Computed values

Calculations on C on O's site next to interstitial H in HfZrO4 [Pc] (on the O site with 1 Hf + 2 Zr neighbours at a mean 2.11 Å, net spin 0 μB at charge +1 and 1 μB at charge 0) with HISS (remark: one charge is never the lowest (negative U); this method missed its lab check) yield a transition level above valence band (+1/0) of 3.84 eV and a transition level below conduction band (+1/0) of 2.65 eV.

With r2SCAN with HSE06 band edges, we obtain for the point defect Pt(Sr) in cubic strontium titanium oxide [No. 221] (remark: spin-orbit coupling matters here, and is left out; less sure for a partly filled d or f shell; the host's gap is unsure) a transition level above valence band (+1/0) of 1.59 eV and a transition level below conduction band (+1/0) of 1.74 eV.

With r2SCAN+rVV10, we obtain for F_ad on free-standing puckered single-layer SnSe (remark: one charge is never the lowest in HSE06 (negative U); such values missed their lab check) a transition level above valence band (+1/0) of 0.33 eV, a transition level below conduction band (+1/0) of 1.05 eV, a transition level relative to the vacuum level (+1/0) of -4.32 eV, a transition level above valence band (0/-1) of 0.33 eV, a transition level below conduction band (0/-1) of 1.06 eV and a transition level relative to the vacuum level (0/-1) of -4.33 eV.

Calculations on the Sn(In)–V(In) complex in cubic indium sesquioxide (at In sites with 6 O neighbors (average 2.18 Å) and 6 O neighbors (average 2.19 Å), spin moment 1 μB in the +1 charge state and 0 μB in the 0 charge state) with DFT-HSE06 (remark: one charge is never the lowest (negative U)) yield a transition level above valence band (+1/0) of 1.90 eV and a transition level below conduction band (+1/0) of 0.71 eV.

With r2SCAN with HSE06 band edges + a hydrogenic model with r2SCAN's band mass, we obtain for the point defect Al(Mg) in ordered Mg0.25Zn0.75Se [No. 215] (chemically ordered alloy) (remark: the host's gap may be too narrow; this method missed its lab check) a transition level above valence band (+1/0) of 2.61 eV and a transition level below conduction band (+1/0) of 0.03 eV.

With DFT-HSE06, we obtain for the point defect Mg(Ti) in rutile (titania) (total spin moment of 1 μB in the -1 charge state and 0 μB in the -2 charge state) (remark: one charge is never the lowest (negative U); depends on the cell's size; the host itself traps this carrier about as well) a transition level above valence band (-1/-2) of 0.31 eV and a transition level below conduction band (-1/-2) of 3.11 eV.

With DFT-HSE06, we obtain for H on As's site in InAl3As4 [P-43m] (an ordered alloy) a transition level above valence band (+2/0) of 0.72 eV and a transition level below conduction band (+2/0) of 1.43 eV.

Calculations on the point defect C(Al) in luzonite-type Ga0.75Al0.25As (chemically ordered alloy) with DD-RSH-CAM (remark: a charge may not be stable; this method missed its lab check) yield a transition level above valence band (+1/0) of 1.26 eV, a transition level below conduction band (+1/0) of 0.63 eV, a transition level above valence band (0/-1) of 1.47 eV and a transition level below conduction band (0/-1) of 0.42 eV.